{"formula": "vacuum-separated ZrO₂ (001) slab containing 4 cation planes and constructed from the non-centrosymmetric orthorhombic structure (space group Pca2_1)", "case": "Ps along c, 1 × (F⁻ adsorbed on the + face, F replacing O on the − face) per cell of area 27 Å²", "xc": "LDA on r2SCAN+rVV10 geometries", "remark": "not checked against measurements; rough, as the bare film leaves this phase", "energy change relative to the clean slab per surface charge pair added, with HF uptake and H₂O release (negative if favourable) [eV]": -2.091}
{"formula": "a free-standing (001) film of 2 cation layers cut from polar orthorhombic (Pca21) Hf0.5Zr0.5O2", "case": "polar axis c, Hf and Zr in alternate planes, 1×2 cell, with 1 × (O²⁻ added on the positive face and O²⁻ taken off on the negative face) per 53 Å² cell, faces named by its polarization as cut", "xc": "r2SCAN on r2SCAN+rVV10 geometries", "remark": "not checked against measurements; the film left that phase as it relaxed, and what it became depends on the search; rough, as the bare film leaves this phase", "energy change relative to the bare film per pair of surface charges added (negative = favorable) [eV]": -1.006}
{"formula": "vacuum-separated HfO₂ (011) slab containing 8 cation planes and constructed from the non-centrosymmetric orthorhombic structure (space group Pca2_1)", "case": "P along c, 1 F⁻ added to the P+ surface and 1 H⁺ to the P− surface per 37 Å²", "xc": "HSE06 on r2SCAN+rVV10 geometries", "remark": "not checked against measurements; rough, as the bare film leaves this phase", "HF uptake energy of the bare film, normalised to the number of charge pairs placed on its faces (negative if favourable) [eV]": -1.450}